Calculated properties

Within RS-DDH, a Sr(Ba) center (8-fold site) in Ba2CaPd3O6 (space group #69) (Sr doping level: 12.5%) is found to have a calculated largest spacing between adjacent energy levels near the Fermi level of 3.346 eV and a calculated E_gap (HOMO-LUMO) of 3.346 eV.
Within r2SCAN meta-GGA, CsRbAgSb (space group #11) is found to have a lattice parameter a of 6.709 Å, a cell length b of 6.649 Å and a lattice constant c of 7.520 Å.
A Mn(Ga) center (3-fold site) in FeGa3 (iron trigallide) (space group #136) (site fraction 1/24) was studied in DFT (PBEsol), where its net spin magnetization integrated over the cell equals 4 μ_B and its largest local magnetic moment (spin contribution) equals 3.520 μ_B.
Hf6C3N2O (space group #12) was studied in r2SCAN-L, where its electronic density of states near the Fermi level (within about 0.4 eV) equals 0.235 states/eV per atom.
HfV6Sn6 (space group #191) was studied in DFT (PBEsol) (remark: without LO-TO splitting), where its highest phonon wavenumber at q = 0 (without LO–TO splitting) equals 312 cm-1.
CoCl3 (cobalt trichloride) (space group #148) was studied in r2SCAN+rVV10, where its formation energy from the elements equals -0.9 eV per atom.
A (110) slab of NbRh2Al (space group #123) (4.1 Å thick film) was studied in HSE06 hybrid DFT (remark: doubtful: it includes the strain energy of another functional's geometry), where its surface energy equals 2.5 J m⁻².
Co3Pd4Ni (space group #187) was studied in PBEsol+DMFT, where its highest long-lived on-site d-electron moment in the paramagnetic (PM) phase equals 1.812 μ_B and its maximum equal-time d-shell moment equals 2.011 μ_B.
Sb substituting for Zn in BaZnSe2 (space group P42/m) (1 in 8) was studied in r2SCAN meta-GGA, where its net spin magnetization integrated over the cell equals 1 μ_B and its largest local magnetic moment (spin contribution) equals 0.211 μ_B.
Within r2SCAN meta-GGA, a (100) slab of BaMg2AuZn (space group #107) (6.7 Å thick film) is found to have a mean distance to the closest neighbouring atom of 2.851 Å, a film thickness measured between the outermost atomic centers of 4.440 Å and a closest atom–atom distance of 2.612 Å.
A (010) slab of Mg6SSe5 (space group #12) (17.2 Å thick film) was studied in HSE06 hybrid DFT, where its EA equals 3.4 eV.
The (010) surface of Sr4Ag (space group Fdd2) (11.3 Å film) was studied in r2SCAN meta-GGA (remark: doubtful: it includes the strain energy of another functional's geometry), where its surface energy equals 0.5 J m⁻².
Within HSEsol, the (100) surface of Pd5Au4Ag2 (space group P-1) (9.5 Å film) (remark: doubtful: it includes the strain energy of another functional's geometry) is found to have a surface energy of 1.7 J m⁻².
Within HSE06 hybrid DFT, Pb substituting for Nb (site 2 of 2) in Nb2C (space group Pnma) (1 in 16) is found to have an electronic density of states near the Fermi level (within about 0.4 eV) of 0.279 states/eV per atom.
Within rSCAN, a H(i)× center in Hf6CN (space group #163) (pure-element reservoirs, 32-atom supercell) (remark: doubtful: it includes the strain energy of another functional's geometry) is found to have a formation energy E_f of -0.8 eV.
CuTa2O6 (copper(II) tantalate) (space group #44) was studied in vdW-DF2, where its largest local magnetic moment (spin contribution) equals 0.570 μ_B.
A P(N) center in ScZrN (space group #156) (site fraction 1/9) was studied in HISS, where its electronic density of states near the Fermi level (within about 0.4 eV) equals 0.459 states/eV per atom.
Within DFT (PBEsol), a Hf(Nb) center in fergusonite lanthanum niobate (site fraction 1/4) is found to have a substitution energy of 0.8 eV.
Ag4Cu4PO5 (space group P2/c) (middle pair) was studied in r2SCAN meta-GGA, where its shortest P–P distance equals 4.538 Å.
A neutral Ca vacancy in BaCaGa2Si2 (space group P63/mmc) (36-atom cell, from the pure elements) was studied in r2SCAN+SOC, where its formation energy E_f equals 2.7 eV.
Within BLYP, the (110) surface of Ta3In (space group P4/mmm) (4.8 Å film) (remark: doubtful: it includes the strain energy of another functional's geometry) is found to have a surface energy of 1.3 J m⁻².
Within HSE06 hybrid DFT, a (010) slab of Cu2ZnSnSeTe3 (space group #8) (8.5 Å thick film) is found to have a calculated minimum direct band gap of 1.847 eV.
Within HSE06 hybrid DFT, the (111) surface of Ti6In2N (space group Fm-3m) (14.3 Å film) is found to have a calculated VBM–CBM gap of 0.0 eV.
Within r2SCAN meta-GGA, ScZr4 (space group #12) is found to have a lattice parameter a of 10.19 Å, a cell length b of 4.506 Å and a lattice constant c of 7.208 Å.
Cd3ZnHgSeTe4 (space group Pm) was studied in Stillinger-Weber (force field), where its volume equals 31 Å³ per atom.
A sheet of Pb2CdO2I2 (space group #12) (N = 2 layers) was studied in HSE06 hybrid DFT, where its EA equals 3.0 eV.
Within r2SCAN meta-GGA, a neutral Zr-on-Pd antisite in ZrTi2PdO (space group I4/mcm) (30-atom cell) is found to have an electronic density of states near the Fermi level (within about 0.4 eV) of 0.812 states/eV per atom.
A Si(Ge) center in Ni9Ge2As (space group #123) (site fraction 1/8) was studied in r2SCAN meta-GGA (remark: doubtful: the average over energy may be far from the value at the Fermi level itself, and can even change the other way), where its electronic density of states near the Fermi level (within about 0.4 eV) equals 0.641 states/eV per atom.
A Bi(Zr) center in ZrWMo2S8 (space group #156) (site fraction 1/4) was studied in r2SCAN meta-GGA, where its electronic density of states near the Fermi level (within about 0.4 eV) equals 0.123 states/eV per atom.
A Na(Mg) center (site 1 of 2) in CsMgH3 (space group #166) (Na doping level: 8.33%) was studied in DFT (PBEsol) (remark: doubtful), where its net spin magnetization integrated over the cell equals 0.357 μ_B and its largest local magnetic moment (spin contribution) equals 0.017 μ_B.
Within DFT (PBEsol), a neutral In vacancy in InAl5P2As4 (space group P3m1) (48-atom cell) is found to have a calculated largest spacing between adjacent energy levels near the Fermi level of 0.393 eV and a calculated E_gap (HOMO-LUMO) of 0.000 eV.
Within vdW-DF3-opt2, a (001) slab of Ag6Al (space group #139) (13.5 Å thick film) is found to have a work function of 4.5 eV.